DFT results

AMSET without the carriers' screening of phonons (r²SCAN's bands fitted to HSE06's, with spin-orbit coupling) predicts that Heusler Ru2TiSi has a hole drift mobility μ computed using AMSET at a carrier density of 10¹⁹ cm⁻³ and 900 K of 91 cm²/(V s).